When Sr2NbVO6 (#87) is calculated with r2SCAN+U shifted to the HSE06 gap, the computed energy difference ΔE (absorption onset minus band gap) is 1.76 eV, the photon energy hν at the 10 per micron onset of direct absorption is 3.58 eV, the coefficient of direct absorption for 589 nm light is 0.024 per μm and the ideal solar cell efficiency η (thickness L = 0.5 μm, direct absorption) is 1.6 %.
When Ca2Au3Zn4Al (#115) is calculated with r2SCAN, the ω_p is 5.62 eV, the rms band velocity at the Fermi level is 7.23 ×10⁵ m/s, the product of resistivity and mean free path is 12.1 ×10⁻¹⁶ Ω m², the ω_p,min is 3.96 eV, the maximum Drude plasma frequency is 6.29 eV and the ρ × λ (best axis) is 9.84 ×10⁻¹⁶ Ω m².
We ran r2SCAN on TiCoBeGa (#216) and found that its valence-band separation E_v1 − E_v2 is 0.00 eV.
When Hf4Zr3N8 (#12) is calculated with r2SCAN, the reflectance dip wavelength is 490 nm and the minimum reflectance of the dip is 4 %.
When Ti4Cu3Zn2 (C2/m) is calculated with r2SCAN, the ρλ along the worst axis is 27.6 ×10⁻¹⁶ Ω m².
When HfTa5Mo4 (#123) is calculated with r2SCAN (remark: metallic, and in good metals electrons carry most of the heat), the ratio of bulk to shear moduli (K/G) is 3.25, the v_l is 4.56 km s⁻¹, the transverse sound velocity is 2.13 km s⁻¹, the mean acoustic wave velocity is 2.40 km s⁻¹, the T_D is 276 K and the theoretical minimum κ_L is 0.73 W m⁻¹ K⁻¹.
We ran r2SCAN on Sr20Ta8O39 (#1) and found that its computed E_g^SOC is 0.00 eV.
When Fr3Al2As3 (#11) is calculated with r2SCAN+rVV10, the computed smallest direct gap is 1.48 eV, the computed E_g^SOC is 1.47 eV and the computed smallest direct gap including spin–orbit coupling (SOC) is 1.47 eV.
When La4Ru3C5 (#12) is calculated with r2SCAN, the average atomic basin volume of lanthanum from Bader analysis is 21.9 Å^3, the average atomic basin volume of ruthenium from Bader analysis is 21.6 Å^3 and the average atomic basin volume of carbon from Bader analysis is 13.1 Å^3.
When BaZnCl4 (#52) is calculated with r2SCAN+rVV10, the number of 5p electrons per barium atom in filled states is 6.0, the VBM-referenced center of mass of the occupied Ba 5p partial DOS is -10.48 eV, the number of 3d electrons per zinc atom in filled states is 10, the VBM-referenced center of mass of the occupied Zn 3d partial DOS is -4.72 eV, the number of 3p electrons per chlorine atom in filled states is 5.7 and the VBM-referenced center of mass of the occupied Cl 3p partial DOS is -1.20 eV.
When CaLaCrMoO6 (#7) is calculated with r2SCAN+U, the electron effective mass along a direction 11° from the reciprocal axis c* is 12 m_0, the electron mass parallel to the b-axis is 17 m_0 and the electron m* at 11° relative to the a axis is 19 m_0.
When Fe5Ga2Si (I4/mmm) is calculated with r2SCAN, the C11 is 215 GPa, the C12 is 148 GPa, the C13 is 114 GPa, the C33 is 214 GPa, the C44 is 92.9 GPa and the C66 is 133 GPa.
When AlGe (#8) is calculated with r2SCAN, the number of 3p electrons per aluminum atom in filled states is 1.8, the Al 3p-band center vs. E_F (occupied states) is -4.65 eV, the number of 4s electrons per germanium atom in filled states is 1.3, the Ge 4s-band center vs. E_F (occupied states) is -8.63 eV, the number of 4p electrons per germanium atom in filled states is 2.9 and the Ge 4p-band center vs. E_F (occupied states) is -3.19 eV.
When RbGdMgTe3 (#63) is calculated with r2SCAN+rVV10, the atomic volume is 36 Å³ per atom.
When La2MnNi3Sb4 (#115) is calculated with r2SCAN, the ω_p is 2.29 eV, the rms band velocity at the Fermi level is 3.44 ×10⁵ m/s, the product of resistivity and mean free path is 38.0 ×10⁻¹⁶ Ω m², the ω_p,min is 1.60 eV, the maximum Drude plasma frequency is 2.57 eV and the ρ × λ (best axis) is 32.7 ×10⁻¹⁶ Ω m².
When Pd7Te (#225) is calculated with r2SCAN, the C11 is 181 GPa, the C12 is 161 GPa and the C44 is 49.3 GPa.
When Li2CeCoO4 (#121) is calculated with r2SCAN+U, the magnitude of C_Q(Co) is 67.7 MHz, the highest nuclear quadrupole resonance frequency of cobalt is 14.5 MHz, the zz component of the O electric-field-gradient tensor in its principal axis system is 2.31 ×10²¹ V/m², the (V_xx − V_yy)/V_zz at the O site is 0.85, the magnitude of C_Q(O) is 1.43 MHz and the highest nuclear quadrupole resonance frequency of oxygen is 0.387 MHz.
We ran r2SCAN+rVV10 on NaSrI3 (#174) and found that its electron effective mass for density of states calculations is 1.9 m_0, its N_C (300 K) is 6.7e+19 cm^-3, its E_CB2 − E_CB1 is 0.60 eV, its effective mass of a hole (m*_h) is 1.9 m_0, its hole DOS mass m_dh is 2.9 m_0 and its effective DOS N_v (T = 300 K) is 1.2e+20 cm^-3.
We ran r2SCAN+rVV10 on TeSO5 (P-1) and found that its number of 5s electrons per tellurium atom in filled states is 1.5, its VBM-referenced center of mass of the occupied Te 5s partial DOS is -8.29 eV, its number of 5p electrons per tellurium atom in filled states is 1.8, its VBM-referenced center of mass of the occupied Te 5p partial DOS is -5.22 eV, its number of 3p electrons per sulfur atom in filled states is 1.2 and its VBM-referenced center of mass of the occupied S 3p partial DOS is -6.04 eV.
When Fr2RbYF6 (Fm-3m) is calculated with r2SCAN, the Y–F nearest-neighbor distance is 2.17 Å, the Rb–F nearest-neighbor distance is 2.69 Å and the Fr–F nearest-neighbor distance is 3.44 Å.
When Au5GaBi (P4/mmm) is calculated with r2SCAN, the number of 5d electrons per gold atom in filled states is 9.7, the Au 5d-band center vs. E_F (occupied states) is -4.64 eV, the number of 4s electrons per gallium atom in filled states is 1.5, the Ga 4s-band center vs. E_F (occupied states) is -6.33 eV, the number of 4p electrons per gallium atom in filled states is 2.3 and the Ga 4p-band center vs. E_F (occupied states) is -4.51 eV.
When CoGa(BO3)2 (#148) is calculated with r2SCAN+U, the C11 is 506 GPa, the C12 is 151 GPa, the C13 is 120 GPa, the C33 is 312 GPa, the C44 is 113 GPa and the C14 is 32.8 GPa.
We ran r2SCAN on ScAuZn2 (F-43m) and found that its ω_p is 5.46 eV, its rms band velocity at the Fermi level is 7.09 ×10⁵ m/s and its product of resistivity and mean free path is 12.3 ×10⁻¹⁶ Ω m².
When AlH5C6OCl2 (#2) is calculated with r2SCAN+rVV10, the ratio of bulk to shear moduli (K/G) is 2.28, the v_l is 3.32 km s⁻¹, the transverse sound velocity is 1.75 km s⁻¹, the mean acoustic wave velocity is 1.95 km s⁻¹, the T_D is 250 K and the theoretical minimum κ_L is 0.70 W m⁻¹ K⁻¹.